Calculated properties

| formula | space group | case | theory | remark | result |
|---|---|---|---|---|---|
| NO adsorbed on Si-terminated ZrSi2(021) (axes c < a < b) | - | - | r²SCAN+rVV10//rev-vdW-DF2 | the same calculation in rev-vdW-DF2 missed its lab check; the surface itself rearranges | adsorption energy (negative if bound) -2.88 eV; formation energy (against NH3(g), H2O(g) and H2(g)) 1.58 eV |
| gaseous GaH3(AsH3) | - | name: (arsine)trihydridogallium | binary-encounter-Bethe (BEB) theory on Hartree-Fock orbitals with an ωB97M-V threshold | not checked against measurements | total electron-impact ionization cross section at 100 eV 8.88 Å²; total electron-impact ionization cross section at 200 eV 6.80 Å²; total electron-impact ionization cross section at 500 eV 4.02 Å²; total electron-impact ionization cross section at 1000 eV 2.48 Å² |
| TiN (100), bare | - | reaction WF6 → WF5* + F*, 1.16 nm² cell | r²SCAN+rVV10 | this method missed its lab check on barriers; the path was followed in a higher electronic state | activation barrier (from the adsorbed state) 0.54 eV; transition-state energy (relative to the separated reactants) -3.12 eV |
| amorphous indium-gallium-zinc oxide with a cation ratio of In:Ga:Zn = 2:3:1 | - | - | DFT-r2SCAN | a learned potential made the glass | mean Bader charge of In 1.96 e; mean Bader charge of Ga 1.95 e; mean Bader charge of Zn 1.32 e; mean Bader charge of O -1.31 e |
| reaction Ru(CH3)Cp(CO)2* → RuCp(CO)2* + CH3* on Ru(0001) | - | - | RPBE//rev-vdW-DF2 | this method puts whole depositions too far uphill | reaction energy (each species adsorbed separately) -1.28 eV |
| interstitial H near the interface of h-BN on monolayer MoS2 | - | 3.6 Å into the h-BN from interface 2, bonded to 1 N at charge +1, bonded to 2 B at charge -1 | TASK | one site in one model; shallow levels aren't counted; includes a wider rearrangement of the stack | stable charge across the gap of monolayer MoS2 1 e |
| amorphous In-Zn oxide (In:Zn = 5:1) | - | Zn atom (bonded to 5 O at 1.98 to 2.17 Å), defect-free, quenched sample 2 | DFT-r2SCAN | such values missed their lab check; a learned potential made the glass | quadrupole coupling C_Q of ⁶⁷Zn -9.8 MHz; field-gradient asymmetry η 0.73 |
| added Ga atom in a-SiCN:H (H content 39 at.%) | - | charge 0, mean over cells | DD-PBE0 on r²SCAN geometries | not checked against measurements; the glass is a bond-switching model; a lower path may be missing; charge or spin leaves the guest in some cells | barrier to migrate 10 Å from its lowest site 1.82 eV |
| amorphous In-Ga-Zn oxide (In:Ga:Zn = 5:1:6) | - | Zn atom (bonded to 4 O at 1.92 to 2.08 Å) (the lower in coupling of 2 such), defect-free, quenched sample 3 | r²SCAN with semicore states | such values missed their lab check; a learned potential made the glass | quadrupole coupling C_Q of ⁶⁷Zn 17.1 MHz |
| amorphous InGaZnO₄ quenched at 270 K/ps | - | O atom (bonded to 1 In and 2 Ga; 2.72 Å from the defect) at an O vacancy (charge 0; the missing O was bonded to 3 In and 1 Ga; nearest metals In at 1.5 Å, In at 2.1 Å, In at 2.4 Å, Ga at 2.8 Å and In at 3.7 Å) | LAK on r²SCAN geometries | such values missed their lab check; a learned potential made the glass | quadrupole coupling C_Q of ¹⁷O 6.11 MHz |
| silicon nitride (Si₃N₄) | - | N recoil, β-Si3N4 structure, off the threefold axes, bonded to 3 Si, 182-atom cell at 0 K, kicked about 3° off the line of one of its bonds, towards that neighbour, 3° from pointing at a bonded neighbour, 90° from the c axis, on a line that passes 0.1 Å from the Si atom 1.7 Å ahead, one trajectory after a recoil of 46.9 eV | r²SCAN molecular dynamics | - | distance of the struck atom from its site (at 2.66 fs) 0.64 Å; distance of the struck atom from its site (at 3.6 fs) 0.79 Å; distance of the struck atom from its site (at 5.36 fs) 0.83 Å; distance of the struck atom from its site (at 8.17 fs) 0.60 Å; distance of the struck atom from its site (at 12.01 fs) 0.31 Å; distance of the struck atom from its site (at 17.83 fs) 0.73 Å |
| Ir | Fm-3m | free-standing 1.16 nm thick (100) film, 6 atomic layers, with 6.7 N atoms/nm² adsorbed in an ordered layer on the top face, 300 K, current along [001] | RPBE on rescaled r²SCAN geometries | not checked against measurements | ballistic conductance per width (Fermi level shifted by -0.2 eV) 19.8 G₀/nm; ballistic conductance per width (Fermi level shifted by -0.1 eV) 18.4 G₀/nm; ballistic conductance per width (Fermi level shifted by +0.1 eV) 20.6 G₀/nm; ballistic conductance per width (Fermi level shifted by +0.2 eV) 21.3 G₀/nm |